DFT results

## cubic WMo<sub>7</sub> (Im-3m)
DFT-PBEsol results
lattice constant a: 6.264 Å
density: 11.56 g/cm³
mean distance to the nearest neighbour: 2.712 Å

## tetragonal Si<sub>2</sub>CGe (P-4m2)
DFT-PBEsol results
density of states within about 0.2 eV of the Fermi level: 0.204 states/eV per atom